{"formula": "OH-covered monoclinic HfO2(-111) (2.3 terminal OH nm⁻², 2.3 bridging OH nm⁻²)", "case": "band of the Hf-Cl stretch of Cl bonded to Hf (mixed with the skeletal bend at Hf bonded to three Cl and three O; skeletal bend at Hf bonded to Cl and six O; one mode per cell) at the reacting site before the step O-H* + O-HfCl3* → (O)2HfCl2* + HCl (earlier: HfCl4 binds at O-H and loses Cl as HCl), 1.3 nm² cell", "xc": "PBEsol", "remark": "such values missed their lab check in r2SCAN+rVV10; less sure, as it couples to atoms that were held", "harm. freq. [cm⁻¹]": 350}
{"formula": "otherwise bare Ge(001)-2×1", "case": "band of the bend of GeH bonded to three Ge (2 modes per cell) at the reacting site before the step I* + H* → HI(g) (at facing atoms of two dimer rows (Ge-I and Ge-H)), 2.6 nm² cell", "xc": "PBEsol", "intensity-weighted mean harmonic frequency [cm⁻¹]": 519}
{"formula": "monoclinic zirconium(IV) oxide", "sg": "#14", "case": "H_i-C_O associate, charge +1, at a 3-fold site of O, C1 symmetry, local vibrational mode: the 3rd highest of 3, mainly a stretch of O-C", "xc": "PBEsol at r²SCAN's lattice", "remark": "its lab check passed, but had no case like this", "harm. freq. [cm⁻¹]": 891}
{"formula": "4H-carborundum", "sg": "#186", "case": "H_i-Cl_C associate, 4H polytype, charge +1, C1 symmetry, local vibrational mode: the 3rd highest of 3, a bend or wag of H across its bond to Si", "xc": "PBEsol at r²SCAN's lattice", "harm. freq. [cm⁻¹]": 1251}